Computed values

Formula & Space group & Case & Theory & Change in total cell magnetization due to one vacancy [Bohr magnetons] \\
\hline
CaMnB2O6 & R-3, rhombohedral & neutral point defect v_O & r2SCAN+rVV10 & 2 \\
Cd2Ca6As2S5 & R-3m, rhombohedral & neutral point defect v_S & r2SCAN+rVV10 & 0.00 \\